Computed values

PBE run on PbSnS2, 2D form (remark: doubtful) finished: valence band maximum below the vacuum level = 4.13 eV
HSE06 run on GaVS4 [Cmcm], (110) surface, 16.9 Å film finished: valence band maximum below the vacuum level = 4.94 eV
PW91 run on Pb3SSeTe [#156], (11-20) surface plane, t_film = 10.9 Å finished: valence band maximum below the vacuum level = 4.58 eV
r2SCAN run on β-Si3N4 [P63/m], (0001) surface, 4.4 Å film finished: valence band maximum below the vacuum level = 6.02 eV